Simulation summary

| Crystal | System | Theory | Remark | ¹⁷O isotropic hyperfine coupling constant [MHz] | Principal ¹⁷O HFCC (smallest in magnitude) [MHz] | Intermediate-magnitude principal value of the ¹⁷O hyperfine tensor [MHz] | ¹⁷O hyperfine principal value (largest in magnitude) [MHz] |
|---|---|---|---|---|---|---|---|
| amorphous In-Ga-O with In:Ga = 1:5 | O atom (neighbours Ga at 1.85 Å (which has 4 O), Ga at 1.88 Å (4 O), In at 2.12 Å (6 O); 2.48 Å from the defect) at an O vacancy (charge +1; the missing O was bonded to 1 In and 2 Ga; nearest metals In at 2.0 Å, Ga at 2.0 Å, Ga at 3.1 Å, Ga at 3.1 Å and Ga at 3.5 Å) | r2SCAN meta-GGA | not checked against measurements; a learned potential made the glass; this form is never the stable one in HSE06 | -45.2 | -36.4 | -36.4 | -62.9 |